DD-r²SCAN gives a W substitutional on Zr in m-zirconium dioxide (most stable configuration of each charge state) (remark: not checked against measurements) a relaxation volume in charge state +2 with the Fermi level at the valence band maximum of -6.9 Å^3, a V_rel (q = +2, EF = CBM) of -6.3 Å^3, a dΔE_f/dε for (001) in-plane biaxial strain (positive in tension), q = +2, εF = 0 at the VBM of 170 meV/% and a formation energy strain slope, uniaxial tension ∥ [100], q = +2, EF − E_VBM = 0 of 113 meV/%. ωB97M-V/C-PCM//B3LYP-D4 predicts that the aqueous oxidation of the Si-Si bond of SiH2(OH)-SiH2SiH3 (a cluster model of silicon) by peracetic acid (3 further explicit waters, etchant at 1 mol/L, multistep oxidation) (remark: this method missed its lab check) has a free energy of activation ΔG_act (25 °C, max. rise from reactants or any prior minimum) of 92.7 kJ/mol and a log10(k_Eyring/s⁻¹) per bond at 25 °C with 1 mol/L etchant of -3.5. r²SCAN+rVV10 on r²SCAN geometries gives one impact of a neutral 5 eV Ar atom on (0001) plane of graphite (incidence angle 60° from the surface normal, impact parameters 1.79 and 1.37 Å to two top-layer C atoms, slab at 0 K, at peak force on the projectile) (remark: not checked against measurements; one trajectory, not a mean) a potential energy U, with U = 0 for the slab at rest and the projectile infinitely far away of 0.91 eV. r2SCAN predicts that an ordered alloy formed by replacing 1 out of every 2 Al atoms with Ga in aluminum nitride (space group P6₃mc) (wurtzite, charge-neutral AlGaN₂ supercell, space group P3m1, Ga occupying entire (0001) planes, uniaxial tension along [0001], other stress components relaxed) (remark: on a k-mesh that may miss the band edges) has a theoretical E_LUMO − E_HOMO at tensile strain ε = 0% (0 in case of carrier doping by the impurity) of 3.38 eV, a theoretical E_LUMO − E_HOMO at tensile strain ε = 1% (0 in case of carrier doping by the impurity) of 3.28 eV, a theoretical E_LUMO − E_HOMO at tensile strain ε = 2.5% (0 in case of carrier doping by the impurity) of 3.13 eV, a theoretical E_LUMO − E_HOMO at tensile strain ε = 5% (0 in case of carrier doping by the impurity) of 2.83 eV, a theoretical E_LUMO − E_HOMO at tensile strain ε = 7.5% (0 in case of carrier doping by the impurity) of 2.50 eV and a theoretical E_LUMO − E_HOMO at tensile strain ε = 10% (0 in case of carrier doping by the impurity) of 2.17 eV. ωB97M-V//ωB97X-D3(BJ) predicts that gaseous Ta(NtBu)(OH)3 (name: (tert-butylimido)trihydroxotantalum) has a N 2p AO contribution to the ionized MO (vertical ionization) of 59 %, a Ta 5d AO contribution to the ionized MO (vertical ionization) of 19 %, a C 2p AO contribution to the ionized MO (vertical ionization) of 12 % and an rms radius of the hole orbital for vertical ionization of 1.6 angstrom. HISS predicts that a Co substitutional on Hf in monoclinic hafnia (space group P2₁/c) (total magnetization (μB): 2 for q = +1, 3 for q = 0, metastable minimum for q = 0) (remark: the same atoms are lower as another defect; the spin is unsure; a lower electronic state was found; the host also self-traps holes; such values missed their lab check) has an E_abs for hole photoemission to the valence band from q = +1 (vertical) of 2.23 eV. RPBE gives Co at the coincidence interface of Ru(0001) with TiN(001) (one solute atom per 1.01 nm², matched at 16:11 surface cells, rotated by 4.3°, TiN strained by 3.1% and -0.2%) (remark: not checked against measurements; an idealized interface, with no sites tried inside the TiN) a lowest segregation energy, referenced to a substitutional site in bulk Ru (negative values favour segregation) of -0.88 eV. ωB97M-V/SMD//B3LYP-D4 with 12 explicit outer waters plus a DLPNO-CCSD(T) correction found without them gives the aqueous equilibrium [ScF4(H2O)2]⁻ + F⁻ ⇌ [ScF5(H2O)]²⁻ + H2O (remark: the same calculation in ωB97M-V/SMD missed its lab check; the method's mean absolute error on like measurements is 2.3 log units) a decadic logarithm of the complexation constant at 25 °C of 3.5. r2SCAN gives crystalline InP (F-43m) containing 6.25 Be_In impurities per hundred In sites (1.2×10²¹ cm⁻³) (ordered neutral dopants, r2SCAN+rVV10 lattice parameters of the pristine host, spin-orbit coupling neglected) (remark: the same calculation in HSE06 missed its lab check) a theoretical ΔEg (undoped host, same hole density, jellium background) of 0.024 eV, an absorption-edge upshift ΔE (undoped host + jellium, same hole concentration p) of 0.541 eV, an optical mass m_opt with the acceptors replaced by host atoms and jellium at the same hole count of 0.547 m_e and an unscreened ħω_p (undoped host, same hole concentration in jellium) of 1.76 eV. r2SCAN gives wurtzite Zn0.67Mg0.33O with S on 4.17% of the anion sites (stress-free, one quasi-random Zn32Mg16O46S2 cell) (remark: not checked against measurements) a cell parameter a of 3.270 angstrom and a cell parameter c of 5.212 angstrom. optB88-vdW//rev-vdW-DF2 gives the surface reaction of acac ligands with adsorbed HCOOH to adsorbed Hacac and HCOO on Mo(321) (Hacac: acetylacetone (enol), acac: acetylacetonate) (remark: the same calculation in rev-vdW-DF2 missed its lab check; the barrier may be too low, as DFT didn't follow the whole path) an activation energy Ea (reference: reactants adsorbed separately) of 0.97 eV. B2GP-PLYP-D3(BJ)//ωB97X-D3(BJ) predicts that the gas-phase ion-pair dissociation e⁻ + SnCl₂(NH₃) → SnCl(NH₃)⁺ + Cl⁻ + e⁻ (remark: not checked against measurements) has a thermodynamic energy threshold E_thr at 0 K of 6.74 eV. r2SCAN predicts that an added chlorine atom in amorphous Ru₅₀Ta₅₀ (in one cell, at the highest saddle of the easiest endless path, with nearby atoms Ta 2.32, Ta 2.33, Ru 2.48, Ta 2.48, Ru 2.59, Ta 2.71 Å away) (remark: a learned potential made the glass; no mode is imaginary here, as the unstable one also moves the host) has an ω_min of the three Cl vibrational modes in the frozen-host approximation of 79 cm^-1, a rigid-host ν_vib(Cl) for the middle of the three modes of 273 cm^-1 and a wavenumber of the highest of three localised chlorine modes in a rigid host of 427 cm^-1. ωB97M-V//r²SCAN+rVV10 with a CCSD(T) cluster correction predicts that the reaction SnH3* → SnH* + H2(g) (elimination from an adsorbed fragment; the group's H leaves with one of its own H atoms) at two bonded surface atoms (Ge-SnH3 and Ge-H) on hydrogen-passivated silicon (110) surface outside the reaction site (cell cross-section 1.25 nm² parallel to the surface) (remark: not checked against measurements; a higher saddle may lie on the way; the surface rearranged as it relaxed) has an activation energy of 1.50 eV and a backward barrier from the adsorbed products of 0.97 eV. binary-encounter-Bethe (BEB) theory on Hartree-Fock orbitals with an ωB97M-V threshold predicts that gaseous CrI2 (name: chromium diiodide) (remark: not checked against measurements; its ionization threshold is unsure; Hartree-Fock's electronic state may differ from DFT's) has a total EI cross section (10 eV) of 0.0941 Å², a total EI cross section (12 eV) of 1.61 Å², a total EI cross section (15 eV) of 4.50 Å², a total EI cross section (20 eV) of 8.03 Å², a total EI cross section (30 eV) of 11.8 Å² and a total EI cross section (50 eV) of 13.8 Å². harmonic transition-state theory on r²SCAN+rVV10//rev-vdW-DF2 predicts that cyclo[CH(O)CH₂CHCHCHCH₂CH₂CH](ads) + O(ads) → cyclo[CH(O)CH₂CHCHCHCHCH₂CH](ads) + OH(ads) on Cu(111) (remark: the same calculation in rev-vdW-DF2 missed its lab check on barriers) has a lg(kf/s⁻¹) at 200 °C, site-normalised, unit coverages of 7.6, a lg(kf/s⁻¹) at 300 °C, site-normalised, unit coverages of 8.6, a lg(kf/s⁻¹) at 400 °C, site-normalised, unit coverages of 9.3 and a base-10 logarithm of the per-site reverse rate constant in s⁻¹ at 300 °C and unit coverages of 3.7. r²SCAN+rVV10//rev-vdW-DF2 predicts that Cu(acac)2 adsorbed on Al-terminated θ-CuAl2(001) precovered with 2.7 CH3CH(CH2)CH3 per nm² (1.83 nm² cell, acac: acetylacetonate) (remark: the same calculation in rev-vdW-DF2 missed its lab check on clean surfaces; the surface itself rearranges; it may split as it lands; the search may have missed a lower arrangement of the layer) has an adsorbate binding energy (negative = attractive) of -4.20 eV. r²SCAN-D4/SMD//B3LYP-D4 with no outer waters and a literature proton hydration energy predicts that the acid ionization [Ge(C₂H₃O₂)(OH)₃(H₂O)](aq) ⇌ H⁺(aq) + [Ge(C₂H₃O₂)(OH)₄]⁻(aq) (ligand, in any protonation state: acetate) (remark: the same calculation in ωB97M-V/SMD missed its lab check; the method's mean absolute error on like measurements is 4.0 log units) has a −log₁₀ Ka (T = 25 °C) of 1.1. HSE06 gives a Si dangling bond (backed by two Si and one Ge, a centre of the Pb family) near the interface of SiO₂ on Si₀.₇₅Ge₀.₂₅(001) pseudomorphic to Si (0.9 Å deep in Si₀.₇₅Ge₀.₂₅, measured from interface 1) (remark: one site in one model; this method failed its lab check on Si and SiC) an effective Hubbard correlation energy U of the defect at charge 0 of 0.77 eV. PBE0-D3(BJ)//ωB97X-D3(BJ) predicts that the gas-phase ion-pair formation e⁻ + BMe(NEtMe) → BMe⁺ + NEtMe⁻ + e⁻ (remark: not checked against measurements) has a thermodynamic energy threshold E_thr at 0 K of 12.34 eV. r²SCAN+rVV10 gives the etch step (*Si)GeHCl2 + HCl(g) → *SiH + GeHCl3(g) (HCl breaking the last Ge-Si back bond) on H-covered Si(111) with one adatom bound to each topmost Si (computational cell spanning 1.15 nm² in the surface plane) (remark: its k-points omit Γ, so the gap may be too wide) a bottom of the slab's unoccupied states relative to vacuum at the end of the step, with any evolved gas removed of -3.62 eV. harmonic transition-state theory on RPBE//rev-vdW-DF2 predicts that the decomposition of surface-bound CH₃C(CH)OH to surface-bound CH₂C(CH)OH and hydrogen adatom on Ru(101̄5) has a lg(k_fwd/s⁻¹) at 200 °C of 5.1, a lg(k_fwd/s⁻¹) at 300 °C of 6.4, a lg(k_fwd/s⁻¹) at 400 °C of 7.4 and a base-10 logarithm of the per-site reverse rate constant in s⁻¹ at 300 °C and unit coverages of 5.9. ωB97X-D3(BJ) predicts that the gas-phase ligand exchange Mo(CH2CHCH2)Cp(CO)2 + AlCl3 → MoCpCl(CO)2 + Al(CH2CHCH2)Cl2 has a R_Mo–C (reacting bond in reactant 1) of 2.20 angstrom, a Mayer bond order (MBO) of the reactive Mo–C bond in the first reactant of 1.98, a q(Mo) (Hirshfeld, reactant 1) of 0.38 e, a r(Al-Cl) for the reacting bond of reactant 2 of 2.07 angstrom, an Al-Cl Mayer BO (reacting bond, reactant 2) of 1.27 and a Hirshfeld charge of the aluminum atom in the second reactant of 0.54 e. transition-state theory on r²SCAN+rVV10 (no better than guessing on published processes) gives the initial uptake of tetrakis(dimethylamido)hafnium after the inhibitor butanethiol (100 Pa; a layer with a one-molecule gap in each cell wherever it stays) on TiN(100) (bare) versus OH-terminated a-HfO₂ at 6.7 per nm² (at 10 Pa precursor) (remark: this method missed its lab check on sticking probabilities; first steps on ideal surfaces, not a film's selectivity; one patch of a glass that a learned potential made; the limits are for a further step that takes 1 s or no time; this approach missed its lab check on selectivity; uptake on HfO2 is rough; uptake on TiN(100) may be too low) a lower limit of the base-10 logarithm of the rate of uptake on TiN(100) relative to that on HfO₂ at 150 °C of -43.7, a lower limit of the base-10 logarithm of the rate of uptake on TiN(100) relative to that on HfO₂ at 250 °C of -37.3, an upper limit of the common logarithm of the ratio of the uptake rate on the (100) surface of TiN to that on HfO₂ at 150 °C of -41.8 and an upper limit of the common logarithm of the ratio of the uptake rate on the (100) surface of TiN to that on HfO₂ at 250 °C of -35.8.